Computed values

When the gas-phase protolysis Rh(CH2CHCHCH2)Cp + CH3C(O)OH → Rh(CH2CHCHCH2)(CH3C(O)O) + CpH is calculated with ωB97X-D3(BJ), the R_Rh–C (reacting bond in reactant 1) is 2.20 Å, the Rh–C Mayer bond order in the first reactant (reacting bond) is 1.89, the Hirshfeld charge q_Rh in reactant 1 is 0.34 e, the separation between the H and O atoms of the second reactant's reacting bond is 0.97 Å and the Mayer bond order of the reacting H-O bond in the second reactant is 0.95. When the product complex of the gas-phase protolysis Rh(CH2CHCHCH2)Cp + HI → Rh(CH2CHCHCH2)I + CpH (S = 0) is calculated with ωB97X-D3(BJ), the Rh–C separation for the bond that undergoes scission in the reaction is 2.14 Å, the Mayer bond order (MBO) of the Rh–C bond cleaved during the reaction is 2.21, the H–I separation for the bond that undergoes scission in the reaction is 2.79 Å, the Mayer bond order (MBO) of the H–I bond cleaved during the reaction is 0.00, the Rh-I bond distance (bond that forms during the reaction) is 2.67 Å and the Rh-I MBO (bond formed on reaction) is 0.77.